* Cs2AuAs (Cmcm), neutral Au vacancy, 32-atom cell, from the pure elements: r2SCAN+D3(BJ)-ATM (remark: doubtful: it includes the strain energy of another functional's geometry) ΔE<sub>f</sub> 1.7 eV
* Ga<sub>6</sub>Al<sub>15</sub>Si<sub>2</sub>P<sub>19</sub> (P1), distant dopant pair: CHGNet 0.3.0 (machine-learned potential) energy change ΔE on forming the pair from isolated defects -0.112 eV
* Sc<sub>4</sub>TiAs<sub>5</sub>, film with its surfaces parallel to the (100) planes, ~8 Å slab cut parallel to {310} of the cubic parent structure, with Lu occupying the outermost Sc sites: DFT-r2SCAN D(E) averaged from about 0.2 eV below to about 0.2 eV above E<sub>F</sub> 0.376 states/eV per atom
* Ga<sub>3</sub>Al<sub>5</sub>P<sub>5</sub>As<sub>3</sub> (Cm), neutral P vacancy (VP) (site 4 of 5), 32-atom supercell: DFT-r2SCAN average nearest-neighbor outward relaxation at the defect site -0.133 Å, largest displacement of a host atom 0.451 Å
* TiAgAl<sub>2</sub>(100) surface (I-4m2), thickness t = 5.8 Å: DFT-PBEsol E<sub>vac</sub> − E<sub>F</sub> 4.1 eV
* YCu4 (I4/mmm), (001) surface, 6.7 Å film: DFT (LDA) (remark: doubtful: it includes the strain energy of another functional's geometry) surface energy 1.7 J/m^2
* Pd2NiF8 (C2/m), (100) surface, 13.4 Å film: DFT-r2SCAN (remark: not the ground state) surface energy 0.9 J/m^2
* Pt<sub>7</sub>Ge (Fm-3m), neutral Pt vacancy (VPt) (next to 12 Pt), 32-atom supercell: DFT (LDA) D(E) averaged from about 0.4 eV below to about 0.4 eV above E<sub>F</sub> 0.980 states/eV per atom
* In<sub>2</sub>VO<sub>5</sub>(001) surface (Cmcm), thickness t = 5.1 Å: PBEsol+DMFT calculated VBM–CBM gap 0.0 eV
* Ru<sub>6</sub>NiAl<sub>7</sub> (R-3), substitutional In impurity at the Al site (InAl) (next to 2 Ni and 6 Ru), site fraction 1/14: WC D(E) averaged from about 0.4 eV below to about 0.4 eV above E<sub>F</sub> 0.708 states/eV per atom
* YRu4P2 (P42/mnm): DFT-PBEsol bulk modulus 237 GPa
* VCu<sub>3</sub>O<sub>6</sub>(110) surface (Cmc2<sub>1</sub>), thickness t = 13.2 Å: HSEsol ionization energy 7.7 eV